Calculations on an O atom (bonded to 1 In and 2 Ga at 1.83 to 2.16 Å) (the higher in coupling of 2 such) in InGaZnO$_{4}$ (amorphous, quench rate = 3 K/ps) (pristine, quenched model 1) with r²SCAN with semicore states (remark: such values missed their lab check; a learned potential made the glass) yield a C_Q(¹⁷O) of 4.36 MHz.